Computed values

Within VASP (PBEsol with hybrid band edges), CuI:Li ([Li] = 10^18 cm⁻³, growth temperature 150 °C, anion share 1) is found to have a common logarithm of the number of holes per cubic centimeter of 18.84, an acceptor level EA of 0.150 eV, a log₁₀ of the concentration of compensating charges in cm⁻³ of 15.21, a solid solubility as log10(atoms/cm³) of 21.03 and a supersaturation in energy terms of -0.255 eV.